DFT results

Calculations on a hexagonal C2 Ga1 Sn1 V4(0001) slab [P-6m2] with r2SCAN yield a surface energy of 1.25 J/m2.
With r²SCAN+rVV10, we obtain for the (10-1) surface of AgTa2F12 [P-1] a surface energy of 0.26 J/m2.
With r²SCAN+rVV10, we obtain for a monoclinic Cu2 Se3 Si1(0 2 1) slab [Cc] (remark: may be polar) a surface energy of 0.58 J/m2.
Calculations on a tetragonal Fe1 Nb1 O6 Zr1(1 1 0) slab [P42nm] with r²SCAN+U yield a surface energy of 0.84 J/m2.
Calculations on a tetragonal Ga3 K2(0 0 1) slab [I4/mmm] (another cut) with r2SCAN (remark: may be polar) yield a surface energy of 0.42 J/m2.
With r2SCAN, we obtain for a cubic MgZrF6(1 0 0) slab a surface energy of 0.42 J/m2.
Calculations on an orthorhombic Ir1 Zn1 Zr1(0 2 1) slab [Cmcm] with r2SCAN yield a surface energy of 1.83 J/m2.
With r2SCAN, we obtain for a rhombohedral Bi2 Mg1 O6 Ti1(01-15) slab [R3] a surface energy of 0.93 J/m2.
Calculations on a tetragonal Cr1 O4 Ta1(1 1 0) slab [I41md] with r2SCAN yield a surface energy of 1.45 J/m2.
With r2SCAN, we obtain for a tetragonal B2 Ba2 Ca1 O14 Si4(1 0 3) slab [I-42m] a surface energy of 1.25 J/m2.
With r²SCAN+U+rVV10, we obtain for an ilmenite-type ZnTiO3(10-14) slab [R-3] a surface energy of 1.14 J/m2.
Calculations on the (102) surface of W5Mn4Ru [P4/mmm] with r2SCAN yield a surface energy of 2.75 J/m2.